Calculated properties

[r2SCAN] Au1 O6 Tl3 in No. 2: g(E_F) = 0.019 per eV per atom
[r2SCAN] F5 Ti1 Tl1 in No. 74: energy above hull (E_hull) = 23 meV/atom, cohesive energy per atom = 4.82 eV atom⁻¹, ρ = 4.78 g/cm3, formation energy with SOC = -3.191 eV atom⁻¹
[r2SCAN] In2 Ir1 Mg1 in No. 63, 193Ir Mössbauer spectrum: isomeric shift of iridium referred to Ir metal = -0.04 mm/s
[r²SCAN+rVV10] C₁₀H₁₅N₅O₂ in No. 2: effective mass of electrons = 16.00 m0
[r2SCAN] Y2MgZn4Al3 in P-4m2: g(E_F) = 0.33 per eV per atom
[r2SCAN] Ir1 Mo2 Ti8 in No. 12: mean imaginary dielectric constant ε₂ due to interband transitions at wavelengths of 800 to 2500 nm = 47
[r2SCAN] Te1 Ti1 in No. 194: wavelength at the reflectance minimum = 390 nm, R at the reflectance dip = 28 %
[r2SCAN] Ba1 P10 Si7 in No. 1: avg. Bader vol. (Ba) = 27.4 Å3, avg. Bader vol. (Si) = 8.9 Å3, avg. Bader vol. (P) = 28.2 Å3
[r²SCAN+U] Cr2 Fe1 O24 P6 Ti3 in No. 1: volume = 12.3 Å³ per atom
[r²SCAN+rVV10 shifted to the HSE06 gap] Cs2 Li2 Se4 U1 in No. 12: zero-frequency electronic refractive index = 2.10, high-frequency dielectric constant = 4.42, refractive index n (λ = 589 nm) = 2.19, zero-frequency electronic birefringence Δn(0) = 0.089, birefringence at 589 nm = 0.117, Abbe number V_d = 16
[r2SCAN] K3 Np1 O9 U2 in No. 164: effective mass of electrons = 22.00 m0
[r2SCAN] Ga2 Sb1 Sr5 in No. 140: compression modulus = 29 GPa